Task: estimate the PBEsol result for B2 RuZr(110) in Pm-3m (11.4 Å film).
Answer: workfunction 4.24 eV

Task: estimate the PBEsol0 result for a neutral In-site vacancy in Al3InSb4 in P-43m (32-atom cell).
Answer: total magnetic moment per cell 3 μ_B and maximum local spin moment 0.229 μ_B

Task: estimate the PBE result for rock-salt BaS in Fm-3m.
Answer: maximum phonon frequency at Γ (simulation cell) 171.2 1/cm

Task: estimate the PBEsol result for Hf2Zr3C2N3 in Immm.
Answer: a 3.243 Å, b-axis length 4.563 Å, c lattice constant 16.20 Å, mass per unit volume 9.648 g/cm³, mean distance to the closest neighbouring atom 2.264 Å and average bond length from C to its 6 closest atoms 2.286 Å

Q: What does PBE give for Cd2TeSe in P-4m2?
A: The mass per unit volume is 5.438 g/cm³, the mean distance to the closest neighbouring atom is 2.746 Å, the average bond length from Te to its 4 closest atoms is 2.840 Å and the average bond length from Se to its 4 closest atoms is 2.715 Å.

Task: estimate the PBEsol result for a neutral Ta interstitial in TaNbC in P3m1 (27-atom cell).
Answer: maximum host-atom displacement 2.088 Å

Q: What does HSE06@PBE give for a two-dimensional structure of GeSe?
A: The electron affinity χ is 3.17 eV.

Task: estimate the PBEsol result for a neutral Al-site vacancy in kalsilite (KAlSiO4) in P63 (42-atom cell, from the pure elements).
Answer: defect formation enthalpy ΔH_f 13.35 eV

Task: estimate the PBEsol result for CuAl3 in P-3m1.
Answer: cell volume per atom 14.7 Å³ per atom

Q: What does PET-OMat-S (machine-learned potential) give for LaPt2GeSi in Pmm2?
A: The lowest zone-center optical phonon frequency (negative if imaginary) is 42.60 1/cm.

Q: What does MACE-MPA-0 (machine-learned potential) give for a two-dimensional structure of Ge4Se3S (remark: doubtful: it relaxed to a cell whose proportions differ from the given one's by over 8%)?
A: The maximum phonon frequency at Γ (simulation cell) is 261.3 1/cm and the mixing energy relative to isostructural GeSe and GeS sheets is 1.207 meV/atom.

Q: What does r2SCAN give for KMgP in P4/nmm?
A: The calculated largest eigenvalue gap in the neighborhood of the Fermi level is 2.309 eV and the calculated energy gap between occupied and unoccupied states is 2.309 eV.

Task: estimate the PBE+D3 result for Ge3Si2C(11-20) in P3m1 (7.4 Å film) (remark: doubtful: it includes the strain energy of another functional's geometry).
Answer: surface formation energy 0.96 J m-2

Q: What does PBE+D3(BJ) give for a two-dimensional structure of InS in R3m (4 layers) (remark: doubtful)?
A: The ionization potential is 5.90 eV.

Task: estimate the PBEsol result for the (110) surface of L10 FePt in P4/mmm (11.4 Å film) (remark: doubtful: the k-mesh, or the interpolation on it, may be too coarse).
Answer: mean density of states in a window of roughly ±0.2 eV centred on E_F 0.889 states/eV per atom and spin polarisation of the electronic states near the Fermi level -41.07 %

Task: estimate the HSE06@PBE result for Cd2SSe(11-20) in R3m (6.3 Å film).
Answer: ionization potential 6.31 eV